Simulation summary

r2SCAN with semicore states gives a Ga atom (bonded to 5 O at 1.91 to 2.19 Å) in amorphous InGaZnO4 of low density (5.53 g/cm³) (defect-free, quenched sample 2) (remark: such values missed their lab check; a learned potential made the glass) a ⁷¹Ga NMR quadrupolar coupling parameter C_Q of 10.5 MHz.